Compound & Case & Method & Remark & 0 K bond dissociation energy [eV] \\
\hline
reaction TiOCl(g) → TiCl(g) + O(g) & - & ωB97M-V//ωB97X-D3(BJ) & not checked against measurements; unsure, as CCSD(T) disagrees & 6.87 \\
the gas-phase dissociation PHEt → PEt + H & - & ωB97M-V//ωB97X-D3(BJ) & not checked against measurements & 3.26 \\
the gas-phase dissociation CHF2CH2 → C2H3F + F & parent molecule: 2,2-difluoroethyl radical & B2GP-PLYP-D3(BJ)//ωB97X-D3(BJ) & not checked against measurements & 2.25 \\
gas-phase dissociation ReO3(OMe) → ReO2(OMe) + O & - & B2GP-PLYP-D3(BJ)//ωB97X-D3(BJ) & not checked against measurements & 6.07 \\
gas-phase dissociation CH2FCH=CH2 → allyl + F & parent molecule: 3-fluoropropene, allyl: allyl radical & PBE0-D3(BJ)//ωB97X-D3(BJ) & not checked against measurements & 4.00 \\
gas-phase dissociation AlH(OMe) → Al(OMe) + H & - & PBE0-D3(BJ)//ωB97X-D3(BJ) & not checked against measurements & 1.47 \\
gas-phase dissociation nPr → CH3CH2CH + H & parent molecule: propyl radical & ωB97M-V//ωB97X-D3(BJ) & not checked against measurements; a ground state's spin is unsure & 4.61 \\
the gas-phase dissociation SiH2Cl2 → SiH2Cl + Cl & - & ωB97M-V//ωB97X-D3(BJ) & not checked against measurements & 4.78 \\
the gas-phase dissociation BBrI → BBr + I & - & r2SCAN-D4//ωB97X-D3(BJ) & not checked against measurements & 2.40 \\
gas-phase dissociation CuCl(py) → CuCl + pyridine & py: pyridine & ωB97M-V//ωB97X-D3(BJ) & not checked against measurements & 1.84 \\
gas-phase dissociation Si(OMe)3(OPh) → Si(OMe)3 + OPh & - & r2SCAN-D4//ωB97X-D3(BJ) & not checked against measurements & 4.25 \\
reaction AlH(CF3)(g) → Al(CF3)(g) + H(g) & - & B2GP-PLYP-D3(BJ)//ωB97X-D3(BJ) & not checked against measurements & 1.83 \\
gas-phase dissociation GaMe2F → GaMe2 + F & - & PBE0-D3(BJ)//ωB97X-D3(BJ) & not checked against measurements & 5.66 \\
loss of NH2 from Co(NH2)2 to give Co(NH2) in the gas phase & - & r2SCAN-D4//ωB97X-D3(BJ) & not checked against measurements & 3.45 \\
gas-phase dissociation AsCl2(NEt2) → AsCl(NEt2) + Cl & - & r2SCAN-D4//ωB97X-D3(BJ) & not checked against measurements & 3.30 \\
gas-phase dissociation SiCl2(NHMe2) → SiCl(NHMe2) + Cl & - & CCSD(T)//ωB97X-D3(BJ) & not checked against measurements & 4.44 \\